With PBE, we obtain for an ordered Sc0.25In0.5Al0.25N(010) slab (space group Cm) (6.8 Å film) a calculated direct band gap of 1.418 eV.
Calculations on a 2H-zinc selenide(10-10) slab (7.0 Å film) with PBEsol+D3(BJ) yield a calculated direct band gap of 1.897 eV. In experiments on bulk ZnSe (wurtzite, P63mc), the band gap is 2.8 eV (0 K, direct).